Computed values

MgCdZnS3 (space group P3m1) by HSE06@PBE -> theoretical smallest direct gap 2.563 eV
tetragonal PbTiO3, +1% isotropic strain within the (001) plane by PBE0 -> theoretical smallest direct gap 4.038 eV
PbSrSn2O6 (space group I-42m) by WC -> theoretical smallest direct gap 1.686 eV
Rb3NbO8 (space group I-42m) by PBEsol -> theoretical smallest direct gap 2.987 eV